Within SevenNet-0 (machine-learned potential), BaLa5Te8 (I-4) (remark: without LO-TO splitting) is found to have a highest Γ-point phonon frequency of 102 1/cm.
Within PBEsol, Nb2Pt (P4/nmm) (remark: without LO-TO splitting) is found to have a highest Γ-point phonon frequency of 248 1/cm.
Within MACE-MPA-0 (machine-learned potential), LaLuPBi (R3m) (remark: without LO-TO splitting) is found to have a highest Γ-point phonon frequency of 223 1/cm.
Within WC, LaCuGe (P-6m2) (-0.75% biaxial strain in the (0001) plane) (remark: without LO-TO splitting) is found to have a highest Γ-point phonon frequency of 251 1/cm.
Hf2NbCo9 (R-3m) was studied in PET-OMat-S (machine-learned potential) (remark: without LO-TO splitting), where its highest Γ-point phonon frequency equals 349 1/cm.
Re3Si (Fm-3m) was studied in HSE06 (remark: without LO-TO splitting), where its highest Γ-point phonon frequency equals 247 1/cm.
Within MACE-MPA-0 (machine-learned potential), CaCu2Ga (R-3m) (remark: without LO-TO splitting) is found to have a highest Γ-point phonon frequency of 222 1/cm.
TiNbMo14 (Cmmm) was studied in PET-MAD-S 1.6 (machine-learned potential) (remark: without LO-TO splitting), where its highest Γ-point phonon frequency equals 260 1/cm.
Hf3Zr2CrN6 (P2/m) was studied in PET-OMat-S (machine-learned potential) (remark: without LO-TO splitting), where its highest Γ-point phonon frequency equals 540 1/cm.
H4GeNI3 (R3) was studied in rev-vdW-DF2 (remark: doubtful: it relaxed to a cell whose proportions differ from the given one's by over 8%; without LO-TO splitting), where its highest Γ-point phonon frequency equals 3221 1/cm.
Within PBEsol, NiTa3Nb2Ru6 (P4mm) (remark: without LO-TO splitting) is found to have a highest Γ-point phonon frequency of 230 1/cm.
Within r2SCAN+D3(BJ), C6H8N2 (P21/c) (under 1.5 GPa pressure) (remark: without LO-TO splitting) is found to have a highest Γ-point phonon frequency of 3158 1/cm.
Within PBEsol, Ti5Ni6Al (Immm) (remark: without LO-TO splitting) is found to have a highest Γ-point phonon frequency of 363 1/cm.
Within PET-OMat-S (machine-learned potential), La3Cu (Cmcm) (remark: without LO-TO splitting) is found to have a highest Γ-point phonon frequency of 130 1/cm.
Nb4Pt5Pd (P4/mmm) was studied in PBEsol (remark: without LO-TO splitting), where its highest Γ-point phonon frequency equals 238 1/cm.
Within rev-vdW-DF2, Si2Se3 (P-31m) (remark: without LO-TO splitting) is found to have a highest Γ-point phonon frequency of 521 1/cm.